wurtzite AlN [P63mc], Ni on Al's site, charge +1, spin 1, about C3v symmetry, nucleus: Al with 4 N at 1.88 to 1.90 Å, 3.14 Å from the atom with the most spin, mean of 6 alike by DD-PBE0 on HSE06 geometries (remark: may be spin-contaminated; the isotropic part lacks core polarization) => isotropic component of the aluminum-27 hyperfine interaction 2.22 MHz, ²⁷Al dipolar hyperfine coupling b (A_∥ = a_iso + 2b) 1.01 MHz
alpha-alumina [No. 167], Ca dopant on an Al site, charge +2, spin 3/2, about C3 symmetry, nucleus: Al with 6 O at 1.85 to 1.97 Å, 1.88 Å from the atom with the most spin, mean of 3 alike by r²SCAN on HSE06 geometries (remark: the ground state is unsure; the isotropic part lacks core polarization) => isotropic component of the aluminum-27 hyperfine interaction -3.69 MHz, ²⁷Al dipolar hyperfine coupling b (A_∥ = a_iso + 2b) 0.23 MHz